We ran r²SCAN+rVV10 on beta-ThSi₂(202̄1) surface and found that its work function Φ is 3.96 eV. We ran DFT (r2SCAN) on Ru₈B₃(101̄0) surface (P6₃/mmc, no. 194) and found that its E_surf is 2.79 J/m^2. When GaW₆Si (Pmma, no. 51) is calculated with DFT (r2SCAN), the bulk modulus B_0 is 274 GPa. We ran r²SCAN+rVV10 on InLiSe (R3̄m, no. 166) and found that its cell volume per atom is 23.1 A^3/atom. We ran DFT (r2SCAN) on In₅Ti₁₂C₈(0001) surface (P6̄m2, no. 187) (remark: on (0001), next to In) and found that its kinetic barrier to dissociative adsorption of H₂O gas with the r2SCAN meta-GGA is 1.01 eV, its E_a(H₂O* dissociation, r2SCAN) is 1.22 eV, its r2SCAN saddle-point energy for H₂O dissociation is 1.01 eV and its E_FS(H₂O dissociation, adjacent fragments, r²SCAN) is 0.24 eV. When Hg₃Hf₅N₃ (R3m, no. 160) is calculated with DFT (r2SCAN), the cell volume per atom is 16.0 A^3/atom. We ran DFT (r2SCAN) on SnCuY (P6₃mc, no. 186) and found that its cell volume per atom is 21.5 A^3/atom. When Zn₂NiB₂F₁₄(0001) surface (R3̄, no. 148) is calculated with r²SCAN+rVV10, the ionisation energy I at the semilocal level is 11.14 eV and the E_vac − E_CBM (semilocal DFT) is 9.17 eV. When Ca2IrGe3 (P6/mmm) is calculated with DFT (PBEsol), the formation enthalpy is -0.57 eV per atom. When Co₃Ge₄ (C2/m, no. 12) is calculated with DFT (r2SCAN), the theoretical band-gap energy is 0.00 eV. When Sc₃Zn₃N₅ (P6₃/mmc, no. 194) is calculated with DFT (r2SCAN), the net magnetic moment μ is 0.00 μB/atom. We ran DFT (r2SCAN) on AlBeCo₂ (Fm3̄m, no. 225) and found that its r.m.s. velocity on the Fermi surface is 6.35 10⁵ m/s, its plasma frequency along the a axis is 5.87 eV, its b-axis plasma energy ħω_p is 5.87 eV and its ω_p,c is 5.87 eV. We ran r²SCAN+rVV10 on Bi7Se11 (P-3m1) and found that its bulk modulus B_0 is 34 GPa. When BiCa₂I (R3̄m, no. 166) is calculated with r²SCAN+rVV10, the electron effective mass in the lightest direction is 0.40 m_e, the heaviest principal electron mass is 0.43 m_e, the interband spacing to the next-higher band at the electron band edge is 1.18 eV, the minimum interband spacing to the next-higher band over near-edge electron states is 1.08 eV, the absolute CBM offset between spin channels is 0.00 eV and the minimum eigenvalue of the hole effective-mass tensor is 0.87 m_e. When TiLi₂As₂(0001) surface (P3̄m1, no. 164) (slab: large) is calculated with RPBE, the H adsorption energy (RPBE) is 0.53 eV, the adsorption energy of CO calculated with the RPBE functional is -0.19 eV and the H adsorption energy minus CO adsorption energy (RPBE) is 0.71 eV. We ran hybrid DFT (HSE06) on DyLiOF₂ (Cmcm, no. 63) (remark: 4f levels left out) and found that its theoretical minimum direct energy gap is 6.85 eV. We ran QSGW with the vertex on In₂SiO₅ (C2/c, no. 15) and found that its E_g (QSGW with vertex corrections) is 5.24 eV and its vertex-corrected QSGW direct band gap is 5.29 eV. When Cd14TiSe16 (P-421m) is calculated with hybrid DFT (HSE06), the theoretical band-gap energy is 1.65 eV. When Cd₃Zr₂ (R3̄m, no. 166) is calculated with DFT (PBEsol), the bulk modulus B_0 is 80 GPa. When Re₃CrN₂ (Amm2, no. 38) (compare: mixture) is calculated with RPBE, the RPBE equilibrium volume is 11.62 A^3/atom, the formation energy computed using the RPBE functional is -0.061 eV per atom and the maximum local magnetic moment (RPBE) is 2.36 μB. We ran DFT (r2SCAN) on Mn₂B (P3̄m1, no. 164) and found that its volumetric mass density is 5.96 g/cm³, its energy above the convex hull of competing phases is 297 meV per atom, its cohesive energy is 4.22 eV per atom and its density of states at the Fermi energy is 0.52 per eV per atom. As measured, Mn2B (tetragonal, I4/mcm) has a density of 7.2 g/cm³ (298 K). When Mg2In3 (Cmmm) is calculated with r²SCAN+rVV10, the volumetric mass density is 5.64 g/cm³, the energy above the convex hull of competing phases is -3 meV per atom, the cohesive energy is 2.43 eV per atom and the density of states at the Fermi energy is 0.35 per eV per atom. When the (11-20) surface of Rh5Ge3 (R-3m) is calculated with DFT (r2SCAN), the E_surf is 1.69 J/m^2. We ran r²SCAN+rVV10 on RaB₂O₄ (R3̄c, no. 167) and found that its cell volume per atom is 14.8 A^3/atom.